{"formula": "Ga2Pt2FeMnTi2", "sg": "P-4m2, no. 115", "case": "substitutional Ir on the Pt site (site 2 of 2), substituted fraction x = 1/8", "xc": "PBEsol", "substitution energy E_sub [eV]": -0.15}
{"formula": "AlLuB2O6", "sg": "R-3, no. 148", "case": "substitutional Cl on the O site, substituted fraction x = 1/24", "xc": "r2SCAN+D3(BJ)", "substitution energy E_sub [eV]": 6.79}
{"formula": "CsTlBr2 (cesium thallium bromide)", "sg": "R-3m, no. 166", "case": "substitutional Te on the Br site, substituted fraction x = 1/14", "xc": "r2SCAN", "substitution energy E_sub [eV]": 2.90}
{"formula": "Hf2TlC (hafnium thallium carbide)", "sg": "P63/mmc, no. 194", "case": "substitutional In on the Tl site, substituted fraction x = 1/8", "xc": "HSE06", "substitution energy E_sub [eV]": -0.32}